Formula  Theory  Remark  Static dielectric constant
amorphous Al23.8Zr8.1La6.5O61.6  r2SCAN  a learned potential made the glass  15.0
amorphous antimony-tellurium-selenium (44 at.% Sb, 17 at.% Te and 39 at.% Se)  r2SCAN  a learned potential made the glass  39.8
amorphous antimony-selenium-sulfur (40 at.% Sb, 47 at.% Se and 13 at.% S)  r2SCAN  a learned potential made the glass  29.0
amorphous Si21K9.5B9.1O60.4  r2SCAN  a learned potential made the glass  5.20
amorphous Al29.7Hf5.9Sr4O60.4  r2SCAN  a learned potential made the glass  9.91
amorphous In20Zn13.2Ga9.4O57.4  r2SCAN  a learned potential made the glass  13.6
amorphous In26.1Mg6W5.7O62.2  r2SCAN  a learned potential made the glass  17.5
amorphous Zr13.5Ta11.6Hf4.1Si2.2O68.6  r2SCAN  a learned potential made the glass  19.2